First-principles data

Q: What does DFT-r2SCAN give for Y4SiPTeSe [P2/m]?
A: The a is 7.158 Å, the unit-cell edge length b is 4.128 Å, the cell length c is 7.297 Å, the density ρ is 5.062 g/cm³ and the mean nearest-neighbour (NN) spacing is 2.876 Å.

Task: estimate the DFT-r2SCAN result for Rb<sub>2</sub>PdSSe [C2/m] (ordered C2/m structure with 50% unlike-atom pairs).
Answer: volume 28.0 Å³ per atom

Task: estimate the DFT-HSE06 result for CaLaAuCd [F-43m] (at the lattice parameters of CaLaAuZn).
Answer: near-Fermi-level density of states (DOS, window half-width ≈ 0.2 eV) 0.538 states/eV per atom and average v<sub>F</sub> 4.996 10⁵ m/s

Task: estimate the DFT (LDA) result for Sr<sub>4</sub>As<sub>2</sub>ClBr [P-1].
Answer: calculated direct band gap 0.503 eV

Q: What does DFT-r2SCAN give for ZrMo2SnS8 [P2/m] (at 4 GPa)?
A: The near-Fermi-level density of states (DOS, window half-width ≈ 0.4 eV) is 0.297 states/eV per atom.

Q: What does DFT-r2SCAN give for LaAuO<sub>2</sub> [Pnnm] (remark: doubtful)?
A: The harmonic mean of the directional hole effective masses is 1.034 m₀.

Q: What does DFT-PBEsol give for CsO<sub>3</sub>Cl [R3m]?
A: The harmonic mean of the directional hole effective masses is 2.988 m₀.

Task: estimate the DFT-PBEsol result for In2CO [R-3m] (-0.8% biaxial strain in the (0001) plane).
Answer: volume 14.5 Å³ per atom

Task: estimate the rVV10 result for V<sub>4</sub>S<sub>2</sub>Te<sub>3</sub>Se<sub>3</sub> [Pm].
Answer: volume 22.2 Å³ per atom

Q: What does DFT-PBEsol give for Nb<sub>3</sub>Co [P4/mmm] (at the lattice parameters of Nb<sub>3</sub>Ru)?
A: The magnetic moment per atom is 0.24 μ_B/atom.

Task: estimate the GW (G0W0@r2SCAN) result for Y<sub>4</sub>Hf<sub>3</sub>Zr<sub>3</sub>O<sub>18</sub> [Cm].
Answer: calculated direct band gap 4.483 eV

Q: What does PET-OMAD-S+D3(BJ) (machine-learned potential) give for C<sub>6</sub>H<sub>10</sub>S<sub>2</sub> [P2<sub>1</sub>/c] (-1.5% (001) biaxial strain)?
A: The volume is 9.5 Å³ per atom.